First-principles data

According to DFT (r2SCAN), Sc2Zr (Cmcm) (remark: the magnetic order is undecided) has a largest local moment of 0.25 μB, a magnetization of 0.10 T, a magnitude of the spin polarization at the Fermi level of 32 % and an energy change from FM to the most stable non-FM ordering of -0.1 meV per magnetic atom.